Calculated properties

At the LAK with a full core hole on r2SCAN geometries level, an O atom (neighbours In at 2.04 Å (which has 5 O), In at 2.11 Å (5 O), In at 2.14 Å (5 O); 2.62 Å from the defect) at an O vacancy (charge +2; the missing O was bonded to 4 In; nearest metals In at 2.1 Å, In at 2.4 Å, In at 2.4 Å, In at 2.7 Å and In at 3.6 Å) in amorphous multicomponent oxide with In, Ga and Zn cations in a mole ratio of 10:1:1 (remark: such values missed their lab check; a learned potential made the glass) shows an O K-edge XAS onset shift vs. the same atom in the defect-free structure of -0.24 eV and a shift in the center of gravity of the O K-edge absorption relative to the same atom without the defect of 0.04 eV.
According to LAK with a full core hole on r2SCAN geometries, a hydroxyl's O at interstitial H (charge +1) in amorphous In-Ga-Zn oxide (In:Ga:Zn = 2:1:1) (remark: such values missed their lab check; a learned potential made the glass; some sites aren't minima in HSE06; some sites include a lasting rearrangement of the glass) has a shift of the O K-edge absorption threshold with respect to the same atom in the absence of the defect, maximum across 33 sites of 2.71 eV, a 1σ spread in the O K-edge onset shift across 33 sites of 0.30 eV, an avg. O K-edge XAS ΔE_onset (7 sites bonded to 2 In + 1 Zn, ref. same atom without defect) of 1.72 eV, an averaged shift in the absorption threshold energy of the O K edge relative to the same atom without the defect, 8 sites bonded to 3 In of 2.09 eV, an O K-edge XANES onset-energy shift relative to the defect-free host at the same atom, averaged over the 4 sites coordinated by 1 In, 1 Ga and 1 Zn of 2.00 eV and an avg. O K-edge XAS ΔE_onset (3 sites bonded to 1 In + 2 Zn, ref. same atom without defect) of 1.90 eV.
At the r2SCAN with a full core hole level, an O atom (of a hydroxyl; neighbours Ga at 2.06 Å (which has 5 O), Zn at 2.14 Å (5 O), In at 2.17 Å (6 O); H at 0.964 Å; 0.96 Å from the defect) at interstitial H (charge +1; as a hydroxyl; nearest metals Ga at 2.3 Å, In at 2.5 Å, Ga at 2.5 Å, Zn at 2.6 Å and Ga at 2.7 Å) in amorphous InGaZnO4 cooled from the melt at 270 K/ps (remark: such values missed their lab check; a learned potential made the glass) shows an O K-edge XAS onset shift vs. the same atom in the defect-free structure of 1.87 eV and a shift in the center of gravity of the O K-edge absorption relative to the same atom without the defect of 1.19 eV.
At the LAK with a full core hole on r2SCAN geometries level, an O atom (neighbours Zn at 1.89 Å (which has 2 O), Zn at 1.92 Å (4 O), Zn at 1.95 Å (4 O); 2.8 Å from the defect) at an O vacancy (charge 0; the missing O was bonded to 4 Zn; nearest metals Zn at 1.4 Å, Zn at 1.4 Å, Zn at 1.7 Å, Zn at 3.1 Å and Zn at 3.4 Å) in amorphous Ga-Zn-O with Ga:Zn = 1:2 (remark: such values missed their lab check; a learned potential made the glass) shows an O K-edge XAS onset shift vs. the same atom in the defect-free structure of -0.47 eV and a shift in the center of gravity of the O K-edge absorption relative to the same atom without the defect of -0.22 eV.
At the LAK with a full core hole on r2SCAN geometries level, an O atom (neighbours Ga at 1.83 Å (which has 4 O), Ga at 1.86 Å (4 O), In at 2.27 Å (5 O); 3.31 Å from the defect) at an O vacancy (charge 0; the missing O was bonded to 3 Ga; nearest metals Ga at 1.7 Å, Ga at 2.2 Å, Ga at 2.2 Å, Ga at 3.4 Å and Ga at 3.5 Å) in amorphous In-Ga-O with In:Ga = 1:5 (remark: such values missed their lab check; a learned potential made the glass; includes a lasting rearrangement of the glass) shows an O K-edge XAS onset shift vs. the same atom in the defect-free structure of -0.52 eV and a shift in the center of gravity of the O K-edge absorption relative to the same atom without the defect of -0.46 eV.
According to r2SCAN with half a core hole, an O atom (neighbours Ga at 1.87 Å (which has 4 O), Ga at 1.88 Å (4 O), Zn at 1.93 Å (4 O); 2.53 Å from the defect) at an O vacancy (charge 0; the missing O was bonded to 2 Ga and 1 Zn; nearest metals Ga at 1.6 Å, Ga at 1.6 Å, Zn at 2.3 Å, Ga at 2.9 Å and Ga at 3.2 Å) in amorphous Ga-Zn-O with Ga:Zn = 5:1 (remark: such values missed their lab check; a learned potential made the glass) has an O K-edge XAS onset shift vs. the same atom in the defect-free structure of 0.04 eV and a shift in the center of gravity of the O K-edge absorption relative to the same atom without the defect of -0.15 eV.
According to r2SCAN with a full core hole, an O atom (neighbours Ga at 1.85 Å (which has 4 O), Zn at 1.89 Å (4 O), In at 2.05 Å (5 O); 3.82 Å from the defect) at an O vacancy (charge +2; the missing O was bonded to 1 In and 2 Ga; nearest metals Ga at 1.7 Å, Ga at 2.1 Å, In at 2.8 Å, Zn at 3.0 Å and Ga at 3.4 Å) in amorphous In-Ga-Zn oxide (In:Ga:Zn = 1:4:1) (remark: such values missed their lab check; a learned potential made the glass) has an O K-edge XAS onset shift vs. the same atom in the defect-free structure of -0.92 eV and a shift in the center of gravity of the O K-edge absorption relative to the same atom without the defect of 0.08 eV.
According to r2SCAN with half a core hole, an O atom (neighbours Ga at 1.92 Å (which has 4 O), Zn at 1.97 Å (4 O), Zn at 1.99 Å (4 O), Zn at 2.05 Å (4 O); 2.48 Å from the defect) at an O vacancy (charge +2; the missing O was bonded to 1 In and 3 Zn; nearest metals Zn at 2.0 Å, Zn at 2.0 Å, Zn at 2.3 Å, In at 2.4 Å and In at 3.3 Å) in amorphous multicomponent oxide with In, Ga and Zn cations in a mole ratio of 1:1:2 (remark: such values missed their lab check; a learned potential made the glass; includes a lasting rearrangement of the glass) has an O K-edge XAS onset shift vs. the same atom in the defect-free structure of -0.09 eV and a shift in the center of gravity of the O K-edge absorption relative to the same atom without the defect of -0.25 eV.
According to LAK with a full core hole on r2SCAN geometries, an O atom (neighbours Zn at 2.11 Å (which has 5 O), Zn at 2.16 Å (4 O), In at 2.17 Å (5 O), In at 2.18 Å (3 O); 2.62 Å from the defect) at an O vacancy (charge 0; the missing O was bonded to 2 In and 1 Zn; nearest metals In at 1.2 Å, In at 2.1 Å, Zn at 2.2 Å, Zn at 3.1 Å and In at 3.4 Å) in amorphous In-Zn-O with In:Zn = 5:1 (remark: such values missed their lab check; a learned potential made the glass) has an O K-edge XAS onset shift vs. the same atom in the defect-free structure of -0.22 eV and a shift in the center of gravity of the O K-edge absorption relative to the same atom without the defect of 0.07 eV.
At the r2SCAN with half a core hole level, an O atom (of a hydroxyl; neighbours Ga at 2.11 Å (which has 6 O), In at 2.27 Å (6 O), In at 2.57 Å (6 O); H at 0.974 Å; 0.97 Å from the defect) at interstitial H (charge +1; as a hydroxyl; nearest metals Ga at 2.4 Å, In at 2.6 Å, In at 2.7 Å, In at 2.8 Å and In at 3.1 Å) in amorphous In-Ga oxide (In:Ga = 3:1) (remark: such values missed their lab check; a learned potential made the glass) shows an O K-edge XAS onset shift vs. the same atom in the defect-free structure of 1.90 eV and a shift in the center of gravity of the O K-edge absorption relative to the same atom without the defect of 1.26 eV.
At the r2SCAN with half a core hole level, an O atom (of a hydroxyl; neighbours Ga at 1.88 Å (which has 5 O), Zn at 1.96 Å (4 O); H at 1.002 Å; 1.0 Å from the defect) at interstitial H (charge +1; as a hydroxyl; nearest metals Zn at 2.3 Å, Ga at 2.3 Å, Zn at 2.8 Å, Ga at 2.9 Å and Ga at 3.0 Å) in amorphous In-Ga-Zn oxide (In:Ga:Zn = 1:3:2) (remark: such values missed their lab check; a learned potential made the glass; includes a lasting rearrangement of the glass) shows an O K-edge XAS onset shift vs. the same atom in the defect-free structure of 1.44 eV and a shift in the center of gravity of the O K-edge absorption relative to the same atom without the defect of 1.15 eV.
At the r2SCAN with half a core hole level, an O atom (of a hydroxyl; neighbours Zn at 1.98 Å (which has 4 O), Ga at 2.03 Å (5 O); H at 0.968 Å; 0.97 Å from the defect) at interstitial H (charge +1; as a hydroxyl; nearest metals Zn at 2.3 Å, Ga at 2.4 Å, Zn at 2.8 Å, Ga at 3.0 Å and Ga at 3.1 Å) in amorphous Ga-Zn-O with Ga:Zn = 2:1 (remark: such values missed their lab check; a learned potential made the glass) shows an O K-edge XAS onset shift vs. the same atom in the defect-free structure of 1.06 eV and a shift in the center of gravity of the O K-edge absorption relative to the same atom without the defect of 0.70 eV.